DFT results

HSE06 on r2SCAN geometries gives an O atom (bonded to 2 In, 1 Ga and 1 Zn; 2.77 Å from the defect) at interstitial H (charge -1; as H on metal; nearest metals In at 1.7 Å, Zn at 2.5 Å, Ga at 2.7 Å, Ga at 2.7 Å and Ga at 3.6 Å) in amorphous InGaZnO4 cooled from the melt at 3 K/ps (remark: such values missed their lab check; a learned potential made the glass; usually not the lowest form at this charge; includes a lasting rearrangement of the glass) a ¹⁷O quadrupole coupling constant (C_Q) of 1.07 MHz.